DFT results

With r²SCAN, we obtain for In₂AlN₃ (indium aluminum nitride) (I4̄m2) (+0.75% biaxial strain in the (001) plane) a calculated smallest valence-to-conduction band gap at the same k-point of 0.866 eV. With HSE12s, we obtain for AgCu (Pm-3m) (on the lattice of PdCu) a DOS near EF (about ±0.2 eV) of 0.231 states/eV per atom.